{"formula": "(1 1 0) Tl2Cu2GeTe4 surface", "sg": "Fmm2", "case": "16.5 Å slab", "xc": "DFT (PBEsol)", "VBM depth below vacuum [eV]": 4.87}
{"formula": "(0 1 0) Na2Cu2CrTe4 surface", "sg": "C2/m", "case": "5.9 Å slab", "xc": "hybrid DFT (HSE06)", "VBM depth below vacuum [eV]": 4.88}